First-principles data

Formula  Symmetry  System  Functional  Remark  Migration volume (along b) [Å³]  Vineyard attempt frequency (along b) [THz]  Magnitude of the saddle's imaginary frequency (along b) [THz]
YSi  Cmcm  Y–Si vacancy pair  r2SCAN  not checked against measurements; a lower path may exist; uses lower magnetic states in which it wasn't relaxed  -4.1  380  3.6